Simulation summary

r2SCAN+rVV10 gives w-Al0.67Sc0.33N:Gd with Gd at 8.33% of cation sites (stress-free, one Al28Sc16Gd4N48 SQS, most favourable unconstrained ferroelectric reversal path identified in a cell of 48 f.u.) (remark: 4f levels left out) a volume per cation at the transition state of 24.26 Å³, a lattice parameter ratio c/a of the transition-state structure of 1.473 and a computed bandgap (at the transition state) of 2.68 eV.
r2SCAN+rVV10 predicts that layered hexagonal AlN with buckling suppressed by constraint (in-plane cell vectors of the wurtzite phase's (0001) plane scaled by 0% biaxial strain) has a V/N_cation of 18.31 Å³, a ratio of the c to the a lattice parameter of 1.414 and a (σxx + σyy)/2 with z along the plane normal, tensile positive of -35.6 GPa.
r2SCAN+rVV10 predicts that Zn/O co-substituted wurtzite AlN (2.08% of cation sites Zn, 2.08% of anion sites O) (fully relaxed, single Al47ZnN47O SQS) has a V/N_cation of 20.79 Å³, a ratio of the c to the a lattice parameter of 1.603 and a mean wurtzite internal parameter u of 0.3813.
r2SCAN+rVV10 gives Al- and Ta-codoped o-HfO2 (Pca2₁), Al at 6.25% and Ta at 6.25% of the cation sublattice (fully relaxed, single Hf28Al2Ta2O64 SQS) a V/N_cation of 32.71 Å³ and a mean polar displacement of the anions from their fluorite sites of 0.258 Å.
r2SCAN+rVV10 gives polar orthorhombic (Pca21) HfO2 with La on 6.25% of the cation sites and F on 3.12% of the anion sites (stress-free, one quasi-random Hf30La2O62F2 cell) a V/N_cation of 33.97 Å³ and a mean polar displacement of the anions from their fluorite sites of 0.275 Å.
r2SCAN+rVV10 predicts that h-BN-like GaN with 16.7% La substitution on the cation sublattice, layers constrained to be planar (epitaxially strained to the (0001) plane of the wurtzite phase at +2% biaxial strain, single Ga40La8N48 SQS) has a V/N_cation of 25.75 Å³, a ratio of the c to the a lattice parameter of 1.541 and a (σxx + σyy)/2 with z along the plane normal, tensile positive of -3.8 GPa.
r2SCAN+rVV10 predicts that polar Pca2₁ HfO2 with cation-site Sc and anion-site F fractions of 12.5% and 6.25% respectively (fully relaxed, single Hf28Sc4O60F4 SQS) has a V/N_cation of 33.15 Å³ and a mean polar displacement of the anions from their fluorite sites of 0.284 Å.
r2SCAN+rVV10 gives polar o-ZrO2 with 3.12% of the cations replaced by Mg and 1.56% of the O sites left vacant as compensation ((001) film, in-plane biaxial strain +1%, a single quasi-random Zr31MgO63 configuration) a V/N_cation of 34.37 Å³, a mean polar displacement of the anions from their fluorite sites of 0.262 Å and a (σxx + σyy)/2 with z along the plane normal, tensile positive of 4.1 GPa.